Simulation summary

CdSnAs2(110) (I-42d) on a CdSnP2(110) (I-42d) substrate by r2SCAN+rVV10 (remark: not checked against measurements) → valence band lineup (CdSnAs2 measured from CdSnP2) 0.29 eV, conduction band lineup (CdSnAs2 measured from CdSnP2) -0.53 eV